Simulation summary

compound & case & functional & remark & quadrupole coupling eQVzz/h of ⁹¹Zr [MHz] & net spin on the atom (in its Voronoi cell) [electrons] \\
\hline
monoclinic ZrO$_2$ & complex formed by an O interstitial and a substitutional Hf impurity at the Zr site, charge -1, spin 1/2, about C1 symmetry, nucleus: Zr with 8 O at 2.07 to 2.36 Å, 2.21 Å from the atom with the most spin & DD-PBE0 on HSE06 geometries & this charge is never the stable one & 16.1 & -0.014 \\